{"compound": "InSb-I", "system": "Ru-for-In substitution", "method": "r2SCAN+rVV10", "d_NN(Ru–Sb) at q = +1 [Å]": 2.57, "Ru off-site displacement, q = +1 [Å]": 0.09, "d_NN(Ru–Sb) at q = 0 [Å]": 2.56, "Ru off-site displacement, q = 0 [Å]": 0.02}